Relaxed structures from a DFT study of a neutral Mg atom on Al's site in clean AlSb(110)

They can include metastable forms and reference structures, such as a clean host or a free molecule. Learned potentials proposed many of the starting structures, and made any amorphous part.

A slab (Al53H12MgSb54, net moment 1 μB), relaxed in r2SCAN+rVV10 with the first 24 atoms held:
120
Lattice="13.0637 0 0 0 12.3166 0 0 0 32.5" pbc="T T F"
H 2.177 3.626 6
H 6.532 3.626 6
H 10.886 3.626 6
H 2.177 9.784 6
H 6.532 9.784 6
H 10.886 9.784 6
H 0 0.912 6.114
H 4.355 0.912 6.114
H 8.709 0.912 6.114
H 0 7.071 6.114
H 4.355 7.071 6.114
H 8.709 7.071 6.114
Al 0 0 7.404
Al 4.355 0 7.404
Al 8.709 0 7.404
Sb 2.177 4.619 7.404
Sb 6.532 4.619 7.404
Sb 10.886 4.619 7.404
Al 0 6.158 7.404
Al 4.355 6.158 7.404
Al 8.709 6.158 7.404
Sb 2.177 10.777 7.404
Sb 6.532 10.777 7.404
Sb 10.886 10.777 7.404
Al 2.178 2.995 9.54
Al 6.532 2.993 9.535
Al 10.886 2.994 9.537
Al 2.177 9.151 9.536
Al 6.531 9.152 9.537
Al 10.887 9.151 9.536
Sb 0 1.458 9.613
Sb 4.354 1.457 9.615
Sb 8.709 1.457 9.615
Sb 0 7.614 9.616
Sb 4.354 7.615 9.614
Sb 8.709 7.616 9.613
Sb 2.178 4.528 11.737
Sb 6.532 4.529 11.727
Sb 10.886 4.53 11.731
Sb 2.177 10.687 11.729
Sb 6.531 10.688 11.731
Sb 10.888 10.687 11.729
Al 0.001 6.067 11.775
Al 4.354 6.068 11.771
Al 8.709 6.068 11.769
Al 0 12.227 11.769
Al 4.353 12.226 11.773
Al 8.71 12.225 11.771
Sb 0 1.456 13.932
Sb 4.353 1.452 13.94
Sb 8.71 1.453 13.936
Al 2.178 2.995 13.929
Al 6.531 2.99 13.911
Al 10.886 2.994 13.92
Sb 0.001 7.61 13.942
Sb 4.354 7.613 13.936
Sb 8.708 7.615 13.932
Al 2.177 9.152 13.918
Al 6.53 9.153 13.92
Al 10.889 9.151 13.918
Sb 2.179 4.527 16.121
Sb 6.529 4.528 16.092
Sb 10.885 4.533 16.105
Al 0.002 6.068 16.114
Al 4.353 6.07 16.106
Al 8.705 6.068 16.096
Sb 2.176 10.687 16.103
Sb 6.53 10.688 16.108
Sb 10.89 10.688 16.103
Al 0.002 12.231 16.099
Al 4.352 12.227 16.111
Al 8.71 12.224 16.105
Sb 0.004 1.47 18.259
Sb 4.352 1.456 18.281
Sb 8.714 1.457 18.27
Al 2.183 3.009 18.326
Al 6.532 2.993 18.278
Al 10.887 3.003 18.295
Sb 0.002 7.608 18.285
Sb 4.351 7.61 18.275
Sb 8.704 7.618 18.258
Al 10.888 9.146 18.286
Al 2.177 9.154 18.293
Al 6.522 9.156 18.299
Al 8.718 6.074 20.42
Al 8.714 12.221 20.43
Al 13.051 12.231 20.409
Sb 2.185 4.519 20.539
Sb 6.527 4.542 20.452
Sb 10.891 4.521 20.496
Al 0.01 6.072 20.461
Al 4.347 6.097 20.467
Sb 2.163 10.682 20.483
Sb 6.528 10.689 20.49
Sb 10.892 10.666 20.477
Al 4.341 12.237 20.455
Sb 4.325 1.501 22.63
Sb 8.712 1.47 22.607
Sb 13.05 1.467 22.579
Sb 4.382 7.65 22.622
Sb 8.73 7.69 22.562
Al 6.532 3.009 22.657
Al 10.881 3.028 22.74
Sb 0.03 7.599 22.663
Al 2.204 9.187 22.725
Al 6.522 9.21 22.74
Al 10.937 9.192 22.732
Al 2.13 3.052 22.817
Al 8.849 5.663 24.222
Al 13.046 5.536 24.344
Al 0 11.768 24.273
Al 4.357 11.765 24.282
Al 8.715 11.752 24.283
Mg 3.963 5.739 24.565
Sb 6.538 4.619 24.783
Sb 10.861 4.295 25.115
Sb 2.177 10.5 25.07
Sb 6.536 10.503 25.09
Sb 10.896 10.491 25.08
Sb 1.933 4.093 25.26

A slab (Al53H12MgSb54, net moment 0.7 μB), relaxed in r2SCAN+rVV10 with the first 24 atoms held:
120
Lattice="13.0637 0 0 0 12.3166 0 0 0 32.5" pbc="T T F"
H 2.177 3.626 6
H 6.532 3.626 6
H 10.886 3.626 6
H 2.177 9.784 6
H 6.532 9.784 6
H 10.886 9.784 6
H 0 0.912 6.114
H 4.355 0.912 6.114
H 8.709 0.912 6.114
H 0 7.071 6.114
H 4.355 7.071 6.114
H 8.709 7.071 6.114
Al 0 0 7.404
Al 4.355 0 7.404
Al 8.709 0 7.404
Sb 2.177 4.619 7.404
Sb 6.532 4.619 7.404
Sb 10.886 4.619 7.404
Al 0 6.158 7.404
Al 4.355 6.158 7.404
Al 8.709 6.158 7.404
Sb 2.177 10.777 7.404
Sb 6.532 10.777 7.404
Sb 10.886 10.777 7.404
Al 2.177 2.994 9.538
Al 6.532 2.995 9.538
Al 10.887 2.995 9.538
Al 2.177 9.154 9.538
Al 6.532 9.153 9.538
Al 10.886 9.153 9.538
Sb 0 1.457 9.615
Sb 4.355 1.457 9.615
Sb 8.709 1.458 9.614
Sb 0 7.616 9.613
Sb 4.355 7.616 9.613
Sb 8.709 7.616 9.614
Sb 2.177 4.53 11.729
Sb 6.532 4.531 11.73
Sb 10.887 4.531 11.73
Sb 2.177 10.69 11.73
Sb 6.532 10.69 11.73
Sb 10.886 10.69 11.73
Al 0.001 6.071 11.772
Al 4.354 6.071 11.772
Al 8.709 6.071 11.773
Al 0 12.23 11.777
Al 4.355 12.23 11.777
Al 8.709 12.23 11.774
Sb 0.001 1.457 13.942
Sb 4.354 1.457 13.942
Sb 8.709 1.462 13.936
Al 2.177 3 13.924
Al 6.53 3 13.924
Al 10.889 3 13.924
Sb 0 7.617 13.933
Sb 4.354 7.617 13.933
Sb 8.709 7.617 13.936
Al 2.177 9.159 13.923
Al 6.532 9.159 13.922
Al 10.887 9.159 13.922
Sb 2.177 4.532 16.106
Sb 6.53 4.535 16.107
Sb 10.889 4.535 16.107
Al 0.003 6.079 16.108
Al 4.352 6.079 16.108
Al 8.709 6.074 16.107
Sb 2.177 10.698 16.104
Sb 6.533 10.7 16.103
Sb 10.886 10.7 16.103
Al 0.002 12.242 16.125
Al 4.353 12.242 16.125
Al 8.709 12.242 16.112
Sb 0.008 1.472 18.289
Sb 4.347 1.472 18.289
Sb 8.709 1.47 18.275
Al 2.177 3.04 18.335
Al 6.527 3.01 18.309
Al 10.892 3.01 18.309
Sb 4.36 7.638 18.26
Sb 8.709 7.618 18.269
Sb 13.058 7.638 18.26
Al 2.177 9.175 18.306
Al 6.539 9.172 18.299
Al 10.88 9.172 18.299
Al 0.015 6.085 20.424
Al 4.34 6.085 20.424
Al 8.709 6.07 20.439
Sb 2.177 4.548 20.511
Sb 6.524 4.526 20.5
Sb 10.895 4.526 20.5
Sb 2.178 10.707 20.487
Sb 6.532 10.694 20.486
Sb 10.887 10.694 20.486
Al 4.358 12.268 20.484
Al 8.709 12.251 20.453
Al 13.06 12.268 20.484
Sb 4.364 1.49 22.649
Sb 8.709 1.494 22.626
Sb 13.054 1.49 22.649
Sb 0 7.659 22.584
Sb 4.355 7.659 22.584
Sb 8.709 7.65 22.595
Al 2.178 9.21 22.732
Al 6.533 9.204 22.738
Al 10.886 9.204 22.738
Al 6.528 3.03 22.76
Al 10.891 3.03 22.76
Mg 2.178 3.193 23.018
Al 8.709 5.619 24.284
Al 4.386 11.755 24.276
Al 8.709 11.757 24.289
Al 13.033 11.755 24.276
Al 0.033 5.716 24.384
Al 4.321 5.716 24.384
Sb 6.517 4.386 25.071
Sb 10.902 4.386 25.071
Sb 2.178 10.515 25.061
Sb 6.548 10.472 25.096
Sb 10.871 10.472 25.096
Sb 2.178 4.664 25.429

A slab (Al53H12MgSb54, net moment 0.7 μB), relaxed in r2SCAN+rVV10 with the first 24 atoms held:
120
Lattice="13.0637 0 0 0 12.3166 0 0 0 32.5" pbc="T T F"
H 2.177 3.626 6
H 6.532 3.626 6
H 10.886 3.626 6
H 2.177 9.784 6
H 6.532 9.784 6
H 10.886 9.784 6
H 0 0.912 6.114
H 4.355 0.912 6.114
H 8.709 0.912 6.114
H 0 7.071 6.114
H 4.355 7.071 6.114
H 8.709 7.071 6.114
Al 0 0 7.404
Al 4.355 0 7.404
Al 8.709 0 7.404
Sb 2.177 4.619 7.404
Sb 6.532 4.619 7.404
Sb 10.886 4.619 7.404
Al 0 6.158 7.404
Al 4.355 6.158 7.404
Al 8.709 6.158 7.404
Sb 2.177 10.777 7.404
Sb 6.532 10.777 7.404
Sb 10.886 10.777 7.404
Al 2.177 2.994 9.538
Al 6.532 2.994 9.539
Al 10.887 2.996 9.539
Al 2.177 9.155 9.539
Al 6.533 9.155 9.539
Al 10.887 9.154 9.538
Sb -0.001 1.457 9.614
Sb 4.355 1.456 9.615
Sb 8.71 1.457 9.614
Sb 0.001 7.616 9.615
Sb 4.355 7.619 9.608
Sb 8.709 7.616 9.615
Sb 2.179 4.528 11.731
Sb 6.531 4.528 11.731
Sb 10.887 4.537 11.728
Sb 2.177 10.691 11.733
Sb 6.533 10.691 11.733
Sb 10.887 10.688 11.732
Al 0.005 6.071 11.775
Al 4.355 6.071 11.762
Al 8.706 6.072 11.775
Al 0 12.231 11.774
Al 4.355 12.231 11.779
Al 8.711 12.231 11.775
Sb 4.356 1.461 13.941
Sb 8.713 1.466 13.933
Sb 13.061 1.467 13.933
Al 2.18 3.006 13.933
Al 6.532 3.007 13.933
Al 10.887 3.01 13.922
Sb 0.006 7.611 13.942
Sb 4.355 7.613 13.919
Sb 8.705 7.611 13.942
Al 10.888 9.144 13.917
Al 2.181 9.158 13.927
Al 6.531 9.158 13.927
Sb 2.187 4.536 16.12
Sb 6.525 4.536 16.12
Sb 10.888 4.539 16.111
Al 0.01 6.076 16.122
Al 4.357 6.106 16.114
Al 8.703 6.076 16.122
Sb 2.169 10.71 16.101
Sb 6.542 10.709 16.102
Sb 10.888 10.673 16.101
Al 4.357 12.241 16.12
Al 8.727 12.232 16.098
Al 13.049 12.233 16.097
Sb 4.355 7.67 18.23
Sb 8.725 1.447 18.263
Sb 13.052 1.447 18.263
Sb 4.357 1.472 18.282
Al 2.16 2.999 18.32
Al 6.556 3 18.321
Al 10.89 3.012 18.31
Sb 0.014 7.627 18.284
Sb 8.699 7.627 18.285
Al 2.192 9.182 18.298
Al 6.523 9.181 18.3
Al 10.889 9.153 18.308
Al 0.006 12.238 20.448
Al 8.713 12.238 20.448
Sb 2.122 4.482 20.502
Sb 6.591 4.482 20.503
Sb 10.889 4.551 20.491
Al 0.016 6.077 20.457
Mg 4.36 6.122 20.514
Al 8.701 6.076 20.457
Sb 2.184 10.685 20.515
Sb 6.533 10.685 20.515
Sb 10.89 10.681 20.497
Al 4.359 12.249 20.457
Sb 4.361 1.515 22.616
Sb 8.734 1.481 22.62
Sb 13.051 1.483 22.618
Sb 0.019 7.669 22.622
Sb 8.699 7.669 22.622
Al 2.158 3.043 22.745
Al 6.566 3.042 22.744
Al 10.893 3.06 22.733
Sb 4.359 7.751 22.761
Al 10.892 9.202 22.757
Al 2.18 9.255 22.82
Al 6.54 9.254 22.82
Al 0.013 5.623 24.287
Al 8.71 5.623 24.288
Al 4.363 5.67 24.322
Al 4.362 11.82 24.32
Al 8.739 11.797 24.328
Al 13.05 11.798 24.327
Sb 2.186 4.359 25.078
Sb 6.537 4.358 25.079
Sb 10.893 4.36 25.074
Sb 10.894 10.491 25.108
Sb 2.17 10.588 25.148
Sb 6.553 10.588 25.148

A slab (Al53H12MgSb54, net moment 0.5 μB), relaxed in r2SCAN+rVV10 with the first 24 atoms held:
120
Lattice="13.0637 0 0 0 12.3166 0 0 0 32.5" pbc="T T F"
H 2.177 3.626 6
H 6.532 3.626 6
H 10.886 3.626 6
H 2.177 9.784 6
H 6.532 9.784 6
H 10.886 9.784 6
H 0 0.912 6.114
H 4.355 0.912 6.114
H 8.709 0.912 6.114
H 0 7.071 6.114
H 4.355 7.071 6.114
H 8.709 7.071 6.114
Al 0 0 7.404
Al 4.355 0 7.404
Al 8.709 0 7.404
Sb 2.177 4.619 7.404
Sb 6.532 4.619 7.404
Sb 10.886 4.619 7.404
Al 0 6.158 7.404
Al 4.355 6.158 7.404
Al 8.709 6.158 7.404
Sb 2.177 10.777 7.404
Sb 6.532 10.777 7.404
Sb 10.886 10.777 7.404
Al 2.178 2.991 9.527
Al 6.529 2.995 9.539
Al 10.89 2.995 9.539
Al 2.178 9.155 9.542
Al 6.534 9.155 9.539
Al 10.885 9.155 9.539
Sb 0.001 1.454 9.616
Sb 4.354 1.454 9.616
Sb 8.709 1.462 9.613
Sb -0.001 7.617 9.615
Sb 4.356 7.617 9.615
Sb 8.709 7.613 9.617
Sb 2.178 4.53 11.706
Sb 6.528 4.525 11.735
Sb 10.892 4.525 11.735
Sb 2.178 10.692 11.735
Sb 6.537 10.696 11.728
Sb 10.882 10.697 11.728
Al 0.003 6.073 11.776
Al 4.354 6.072 11.776
Al 8.71 6.057 11.77
Al 0.001 12.235 11.785
Al 4.356 12.235 11.785
Al 8.71 12.241 11.776
Sb 8.71 1.46 13.948
Al 2.179 3.026 13.912
Al 6.527 2.999 13.935
Al 10.895 2.999 13.935
Sb 4.366 7.632 13.931
Sb 8.71 7.593 13.936
Sb 13.053 7.634 13.929
Al 2.179 9.163 13.931
Al 6.551 9.153 13.911
Al 10.87 9.155 13.91
Sb 0.008 1.458 13.951
Sb 4.349 1.457 13.952
Sb 2.177 4.58 16.043
Sb 6.523 4.535 16.121
Sb 10.898 4.536 16.12
Al 0.013 6.091 16.099
Al 4.346 6.089 16.101
Al 8.712 6.065 16.123
Sb 2.18 10.699 16.114
Sb 6.548 10.668 16.102
Sb 10.874 10.669 16.102
Al 4.382 12.222 16.127
Al 8.712 12.234 16.123
Al 13.044 12.222 16.125
Sb 4.413 1.413 18.28
Sb 13.008 1.413 18.279
Sb 8.712 1.471 18.283
Mg 2.183 3.031 18.336
Al 6.529 2.99 18.314
Al 10.897 2.991 18.314
Sb 0.009 7.619 18.29
Sb 4.353 7.619 18.29
Sb 8.712 7.622 18.287
Al 2.182 9.174 18.313
Al 6.532 9.165 18.319
Al 10.896 9.165 18.319
Sb 6.524 4.546 20.496
Sb 10.904 4.546 20.496
Al 0.02 6.117 20.499
Al 4.346 6.116 20.499
Al 8.715 6.085 20.463
Sb 2.184 10.7 20.507
Sb 6.548 10.674 20.528
Sb 10.883 10.676 20.527
Al 4.379 12.244 20.454
Al 8.716 12.246 20.453
Al 13.056 12.245 20.455
Sb 2.181 4.593 20.599
Sb 0.022 1.526 22.617
Sb 4.347 1.526 22.617
Sb 8.716 1.519 22.61
Sb 8.717 7.649 22.646
Al 6.533 3.065 22.746
Al 10.9 3.065 22.746
Sb 4.374 7.688 22.665
Sb 13.058 7.688 22.665
Al 2.185 3.116 22.815
Al 2.185 9.23 22.767
Al 6.557 9.222 22.795
Al 10.878 9.223 22.795
Al 0.022 5.638 24.331
Al 4.35 5.638 24.331
Al 8.719 5.61 24.316
Al 0.006 11.814 24.298
Al 4.366 11.814 24.298
Al 8.717 11.822 24.308
Sb 6.532 4.354 25.098
Sb 10.904 4.353 25.098
Sb 2.185 10.554 25.1
Sb 6.545 10.561 25.116
Sb 10.889 10.561 25.116
Sb 2.186 4.383 25.188

A slab (Al53H12MgSb54, net moment 0.5 μB), relaxed in r2SCAN+rVV10 with the first 24 atoms held:
120
Lattice="13.0637 0 0 0 12.3166 0 0 0 32.5" pbc="T T F"
H 2.177 3.626 6
H 6.532 3.626 6
H 10.886 3.626 6
H 2.177 9.784 6
H 6.532 9.784 6
H 10.886 9.784 6
H 0 0.912 6.114
H 4.355 0.912 6.114
H 8.709 0.912 6.114
H 0 7.071 6.114
H 4.355 7.071 6.114
H 8.709 7.071 6.114
Al 0 0 7.404
Al 4.355 0 7.404
Al 8.709 0 7.404
Sb 2.177 4.619 7.404
Sb 6.532 4.619 7.404
Sb 10.886 4.619 7.404
Al 0 6.158 7.404
Al 4.355 6.158 7.404
Al 8.709 6.158 7.404
Sb 2.177 10.777 7.404
Sb 6.532 10.777 7.404
Sb 10.886 10.777 7.404
Al 2.178 3.011 9.533
Al 6.526 2.994 9.543
Al 10.893 2.994 9.543
Al 2.178 9.157 9.544
Al 6.547 9.15 9.531
Al 10.872 9.151 9.531
Sb 0.004 1.451 9.622
Sb 4.35 1.45 9.623
Sb 8.709 1.456 9.62
Sb 4.367 7.631 9.607
Sb 8.709 7.597 9.62
Sb 13.051 7.632 9.606
Sb 6.521 4.526 11.743
Sb 10.898 4.526 11.743
Sb 2.177 4.574 11.663
Sb 2.178 10.692 11.738
Sb 6.547 10.666 11.729
Sb 10.873 10.666 11.73
Al 0.013 6.083 11.758
Al 4.344 6.082 11.759
Al 8.71 6.054 11.784
Al 4.378 12.218 11.788
Al 8.711 12.231 11.785
Al 13.044 12.218 11.787
Sb 4.411 1.401 13.949
Sb 13.006 1.401 13.948
Mg 2.179 3.019 13.941
Al 6.525 2.979 13.933
Al 10.896 2.98 13.933
Al 2.179 9.161 13.931
Al 6.531 9.15 13.935
Al 10.892 9.151 13.935
Sb 8.71 1.462 13.951
Sb 0.006 7.606 13.951
Sb 4.351 7.606 13.952
Sb 8.711 7.605 13.95
Sb 6.522 4.539 16.115
Sb 10.901 4.54 16.115
Al 8.712 6.067 16.126
Sb 2.18 10.7 16.12
Sb 6.548 10.674 16.137
Sb 10.877 10.674 16.136
Al 4.379 12.228 16.119
Al 8.713 12.237 16.122
Al 13.048 12.229 16.12
Sb 2.179 4.587 16.204
Al 0.015 6.098 16.157
Al 4.345 6.098 16.157
Sb 0.011 1.476 18.286
Sb 4.349 1.476 18.285
Sb 8.712 1.476 18.288
Al 2.181 3.048 18.348
Al 6.529 3.016 18.311
Al 10.896 3.016 18.311
Sb 8.712 7.614 18.3
Sb 4.37 7.653 18.313
Sb 13.055 7.653 18.313
Al 2.181 9.182 18.319
Al 6.552 9.175 18.343
Al 10.874 9.176 18.343
Sb 6.531 4.537 20.513
Sb 10.895 4.537 20.514
Al 0.007 6.099 20.474
Al 4.356 6.099 20.474
Al 8.713 6.084 20.473
Sb 2.181 10.708 20.515
Sb 6.54 10.713 20.526
Sb 10.886 10.713 20.526
Al 0.005 12.266 20.464
Al 4.358 12.266 20.463
Al 8.713 12.27 20.471
Sb 2.181 4.54 20.56
Sb 0.007 1.512 22.645
Sb 4.356 1.512 22.645
Sb 8.713 1.519 22.644
Sb 0.003 7.672 22.646
Sb 4.36 7.672 22.646
Sb 8.713 7.67 22.637
Al 2.182 3.069 22.806
Al 6.532 3.066 22.77
Al 10.894 3.066 22.769
Al 2.182 9.225 22.765
Al 6.537 9.225 22.772
Al 10.889 9.225 22.772
Al 0.009 5.64 24.325
Al 4.356 5.64 24.326
Al 8.714 5.637 24.315
Al 0.003 11.791 24.316
Al 4.361 11.791 24.316
Al 8.714 11.796 24.316
Sb 2.182 4.38 25.147
Sb 6.536 4.372 25.113
Sb 10.892 4.372 25.112
Sb 2.182 10.526 25.111
Sb 6.539 10.528 25.117
Sb 10.888 10.528 25.117
